{"compound": "Cd3O2Cl2", "space_group": "P21/c, no. 14", "method": "DFT-LDA", "remark": "doubtful: it includes the strain energy of another functional's geometry", "formation energy per atom [eV atom⁻¹]": -1.2}
{"compound": "CuPt2NiAl4", "space_group": "Pmmm", "method": "DFT (PBEsol)", "formation energy per atom [eV atom⁻¹]": -0.7}